Computed values

We ran HSEsol on cubic Cs3SbO3 (P2_13) and found that its computed band gap is 4.16 eV. We ran DFT-r2SCAN on cubic intermetallic ReCo2Be20 (Fd-3m) and found that its bulk elastic modulus is 156 GPa. We ran DFT-r2SCAN on orthorhombic mercuric bromoiodide (Pmmn) and found that its r2SCAN-calculated ε_inf is 5.01. We ran r2SCANh on cubic nickelous oxide and found that its formation energy per atom is -1.48 eV/atom. In experiments on it, the formation enthalpy is -240 kJ/mol (rock salt). When monoclinic LiBS2O8 (C2) is calculated with DFT-HSE06, the computed minimum direct band gap is 9.03 eV. When rhombohedral ZnNi2TeO6 (R3) is calculated with DFT-HSE06, the computed minimum direct band gap is 3.07 eV. When cubic thallium ytterbium fluoride (TlYbF3) (Pm-3m) is calculated with r2SCAN+rVV10, the theoretical density is 8.07 g/cm^3, the energy relative to competing phases is 148 meV per atom, the cohesion energy is 4.66 eV/atom and the density of states at the Fermi level is 1.05 per eV per atom. We ran DFT-HSE06 on trigonal radium calcium molybdenum oxide (RaCaMo2O8) (P-3m1) and found that its cell volume per atom is 19.6 A^3/atom. We ran DFT-r2SCAN on tetragonal intermetallic YIn (P4/mmm) and found that its formation energy per atom is -0.61 eV/atom. When LiAlVO3 (C2/m) is calculated with DFT-r2SCAN, the theoretical density is 4.23 g/cm^3, the energy relative to competing phases is 57 meV per atom and the cohesion energy is 5.75 eV/atom. When hexagonal gold scandium oxide (AuScO2) (P6_3/mmc) is calculated with r2SCAN+rVV10, the energy relative to competing phases is 26 meV per atom. We ran r2SCAN+rVV10 on AgAuTe (P21/c) and found that its theoretical density is 10.31 g/cm^3, its cohesion energy is 3.19 eV/atom and its density of states at the Fermi level is 0.062 per eV per atom.